Simulation summary

| Compound | Space group | Case | Method | Density of states within about 0.2 eV of the Fermi level [states/eV per atom] |
|---|---|---|---|---|
| PdAu2Sn2 intermetallic | C2/c | (001) face, t_film = 13.1 Å | HISS | 0.333 |